Calculated properties

DFT (PBEsol) run on ordered Cd0.5Zn0.5S (R3m), -2.4% [0001] uniaxial strain finished: cell volume per atom = 22 Å³ per atom
MACE-MPA-0 (machine-learned potential) run on AlTi6SiC4 (P-6m2), (0001) in-plane biaxial strain of -1.5% finished: cell volume per atom = 12 Å³ per atom
DFT (PBEsol) run on Al2CuAg (P-6m2), (0001) in-plane biaxial strain of -1.5% finished: minimum optical phonon frequency ω_min at the Γ point (imaginary modes negative) = 72.93 cm^-1
DFT (PBE) run on ordered Cd0.5Zn0.5Se0.5Te0.5 (P3m1) finished: a-axis length = 4.361 angstrom, c-axis lattice parameter = 7.150 angstrom, crystallographic density Dx = 5.419 g/cm3, average nearest-neighbor distance ⟨dNN⟩ = 2.582 angstrom, smallest first-neighbour distance of tellurium = 2.673 angstrom, maximum distance from Te to its first-shell neighbors = 2.848 angstrom
SevenNet-l3i5 (machine-learned potential) run on Ba2HfPbO6 (I4/m) finished: Voigt–Reuss–Hill shear modulus = 29.76 GPa, E_Hill = 83.12 GPa, C11 = 223.1 GPa, C12 = 77.98 GPa, C13 = 92.57 GPa, C33 = 230.8 GPa
WC run on MgZnTe2 (R3m) finished: cell volume per atom = 31 Å³ per atom
PBE+D3 run on GeSiN2O (Cm), -3% uniaxial strain along [100], other dimensions held finished: CBM effective mass = 0.46 m₀
DFT-LDA run on MoSTe, atomically thin sheet, under an in-plane biaxial strain of +3% finished: minimum optical phonon frequency ω_min at the Γ point (imaginary modes negative) = 161.8 cm^-1
HSE06@PBE run on ordered Sn0.5Ge1.5SiN4 (Pm), (001) in-plane biaxial strain of +2.4% finished: calculated bandgap energy = 3.4 eV
MACE-MPA-0 (machine-learned potential) run on Hf2BiLiO6 (Fm-3m) finished: Voigt–Reuss–Hill shear modulus = 68.87 GPa, E_Hill = 182.3 GPa, C11 = 328.3 GPa, C12 = 93.76 GPa, C44 = 47.49 GPa, VRH Poisson's ratio = 0.323
DFT (PBE) run on TiTaGeSi3 (C2), at 1.5 GPa finished: D(E) averaged from about 0.2 eV below to about 0.2 eV above EF = 0.270 states/eV per atom
DFT (PBEsol) run on anatase (TiO2), (001) in-plane biaxial strain of +3% (remark: doubtful) finished: minimum optical phonon frequency ω_min at the Γ point (imaginary modes negative) = 60.59 cm^-1
DFT (PBEsol) run on WMoO6 (Cmcm), Cmcm order with 100% unlike pairs finished: cell volume per atom = 14 Å³ per atom
PBE+D3 run on AlB3N4 (Imm2), pressure: 1.5 GPa finished: calculated direct band gap = 3.112 eV
DFT-LDA run on MoS2, atomically thin sheet finished: D(E) averaged from about 0.2 eV below to about 0.2 eV above EF = 0.427 states/eV per atom
MACE-MPA-0 (machine-learned potential) run on Ta2ScYO8 (P2) finished: Voigt–Reuss–Hill shear modulus = 53.10 GPa, E_Hill = 141.9 GPa, VRH Poisson's ratio = 0.337, vL (polycrystal) = 5.608 km/s, speed of sound (shear waves, polycrystal) = 2.784 km/s, θD^el = 399.8 K